Calculated properties

DFT-r2SCAN predicts that Na2FeSe2 in Ibam has a ΘCW of 1400 K. r2SCAN+U+rVV10 predicts that RbNiBr3 in P6_3/mmc has a ΘCW of -47 K. Experiment gives RbNiBr3 (P63/mmc) a Curie-Weiss temperature of -156 K. r2SCAN+U predicts that β-FePO4 has a ΘCW of -131 K. In the lab, FePO4 (trigonal, P3121) shows a Curie-Weiss temperature of -60 K. r2SCAN+U predicts that SrMn4O8 in C2/m has a ΘCW of 79 K.